Calculated properties

With transition-state theory on optB88-vdW//r2SCAN+rVV10 (no better than guessing on published processes), we obtain for the initial uptake of MoO2Cl2 with no inhibitor on bare TiC(100) versus amorphous HfO2 with 6.7 OH per nm² (precursor at 10 Pa) (remark: r2SCAN+rVV10 missed its lab check on sticking probabilities; first steps on ideal surfaces, not a film's selectivity; one patch of a glass that a learned potential made; this approach missed its lab check on selectivity; uptake on TiC(100) may be too high) a log10 of the uptake rate on TiC(100) over that on HfO2 at 250 °C of 0.0, a log10 of the uptake rate on TiC(100) over that on HfO2 at 400 °C of 0.0 and a log10 of the uptake rate on TiC(100) over that on HfO2 at 550 °C of 0.1.